## BaMgAu₂In₂ in P3̄m1
PET-MAD-S 1.6 (machine-learned potential) results
compression modulus: 59 GPa

## SrCaNi₂Ag₂Si₄ in C222
DFT (PBEsol) results
compression modulus: 101 GPa

## Sn₃Pt₂S₈Se₂ in P3m1
rVV10 results
compression modulus: 42 GPa

## NaGeSb in R3m
DFT-LDA results
compression modulus: 33 GPa